Crystal; Theory; Remark; Reaction enthalpy at 298 K [eV]
reaction 3 Pt(MeCp)(CH3)3(g) + 1/2 Si2Cl6(g) → Pt3Si(s) + 3 cyclo[C(CH2)CHCHCHCH](g) + 9/4 C2H4(g) + 9/2 CH4(g) + 3 HCl(g); ωB97M(2) with measured sublimation enthalpies and rev-vdW-DF2's formation energy of the solid; the same calculation in ωB97M-V missed its lab check; -0.56